Computed values

r²SCAN predicts that CuAlF6 (space group R-3) (at 600 K) has a lattice thermal conductivity within one 100 nm grain (a) of 5.4 W/(m K), a lattice thermal conductivity within one 100 nm grain (b) of 5.4 W/(m K) and a lattice thermal conductivity within one 100 nm grain (c) of 7.4 W/(m K).